First-principles data

HSE06 run on Cs2TaOCl5 (space group I4mm), neutral Cu interstitial, 36-atom cell finished: theoretical widest gap in the density of states around E_F = 3.563 eV, theoretical ε(lowest unoccupied) − ε(highest occupied) = 0.000 eV
HSE06 run on orthorhombic Mg₅In (space group Cmmm), neutral In-on-Mg antisite defect (InMg) (site 3 of 3), 36-atom cell finished: density of states N(E) averaged over approximately E_F ± 0.4 eV = 0.373 states/eV per atom
PBEsol run on triclinic VHf₄TaC₆ (space group P1), neutral Hf vacancy (Vac_Hf) (site 4 of 4), 36-atom cell finished: density of states N(E) averaged over approximately E_F ± 0.4 eV = 0.286 states/eV per atom
vdW-DF-cx run on orthorhombic Hf₃NbCN₂ (space group Imm2), (010) slab, 11.3 Å film finished: density of states N(E) averaged over approximately E_F ± 0.2 eV = 0.484 states/eV per atom
PBEsol run on hexagonal ScPtGa (space group P-62m) finished: single-crystal elastic constant C33 = 139.9 GPa, single-crystal elastic constant C44 = 63.74 GPa, polycrystalline Poisson's ratio ν (Hill average) = 0.335
EAM (force field) run on FePtPdNi (space group R3m) finished: single-crystal elastic constant C44 = 47.92 GPa, polycrystalline Poisson's ratio ν (Hill average) = 0.364, polycrystalline P-wave velocity = 4.371 km s⁻¹, isotropic aggregate V_S = 2.022 km s⁻¹, Debye characteristic temperature from elastic data = 289.0 K
PBEsol run on Nb8Mo (space group I4/mmm), (100) surface, 9.8 Å film finished: vacuum work function = 3.74 eV
SCAN run on hexagonal V₂GaC (space group P6₃/mmc), Ta incorporated on the vanadium sublattice (Ta_V), 25% Ta finished: density of states N(E) averaged over approximately E_F ± 0.4 eV = 0.525 states/eV per atom
r2SCAN run on tetragonal CaZnSi₂N₄ (space group I-4) finished: conduction-band effective mass = 0.35 m_0
WC run on PtPd₄Bi, (010) slab, about 8 Å thick (on the ordered crystal's own axes), with Au for the outermost Pd finished: density of states N(E) averaged over approximately E_F ± 0.2 eV = 0.589 states/eV per atom
PBEsol run on monoclinic Ni₃Ag₆In₂ (space group C2/m) finished: formation energy from the elements = 0.07 eV per atom
PBEsol run on cubic TaOsSb (space group F-43m), (110) slab, 6.5 Å film finished: vacuum work function = 4.39 eV
PBEsol run on cubic RhAuCuZn (space group F-43m), neutral Rh vacancy (VRh), 32-atom cell finished: density of states N(E) averaged over approximately E_F ± 0.4 eV = 0.344 states/eV per atom
r²SCAN+SOC run on tetragonal Ir₃Pt (space group P4/mmm), (110) slab, 3.8 Å film (remark: doubtful: it includes the strain energy of another functional's geometry) finished: surface formation energy = 2.75 J m⁻²
r²SCAN+D3(BJ)-ATM run on orthorhombic IrRh₃ (space group Pmmm), neutral Ir vacancy (VIr), 32-atom cell finished: density of states N(E) averaged over approximately E_F ± 0.4 eV = 1.191 states/eV per atom
r2SCAN run on monoclinic NbB₃ (space group C2/c), Ta incorporated on the Nb sublattice (TaNb), 25% Ta finished: a-axis length = 5.345 Å, cell length b = 3.078 Å, c = 16.80 Å, ⟨d_NN⟩ (dopant site, 12-fold coordination) = 2.436 Å, volumetric strain based on volume per atom = -0.257 %
PBEsol run on tetragonal Sc₄AsSe₄ (space group I4/m) finished: atomic volume = 21.6 Å³/atom
r²SCAN+D3(BJ) run on monoclinic AgNCS (space group P2₁/m) (remark: doubtful) finished: direction-averaged hole mass m_h (harmonic mean) = 0.696 m_0
HSE06+D3(BJ) run on rhombohedral sodium hexachlorozirconate (space group R-3), free-standing 2D crystal, 4 layers finished: electron affinity χ = 3.94 eV
r²SCAN+D3(BJ) run on Sn2ZrTiS4Se4 (space group P-1) finished: density of states N(E) averaged over approximately E_F ± 0.4 eV = 0.172 states/eV per atom, E_mix (ref. SnZrS₂Se₂ and SnTiS₂Se₂, both C2/m) = 4.444 meV atom⁻¹
r2SCAN run on RbYbO2 (space group R-3m), N substituting for O, 1 in 14 (remark: doubtful) finished: density of states N(E) averaged over approximately E_F ± 0.4 eV = 2.026 states/eV per atom
mBJ run on triclinic Pb₈SeSTe₆ (space group P-1) (remark: doubtful: the result may have an error that comes from the set-up or the analysis) finished: direction-averaged hole mass m_h (harmonic mean) = 0.153 m_0
HSE06 run on tetragonal TaNi₃Al₂ (space group P4/mmm) finished: density of states N(E) averaged over approximately E_F ± 0.4 eV = 0.482 states/eV per atom
r2SCAN run on Zr10Ga3Bi3 (space group P-62m), neutral Bi vacancy, 32-atom cell finished: density of states N(E) averaged over approximately E_F ± 0.4 eV = 0.717 states/eV per atom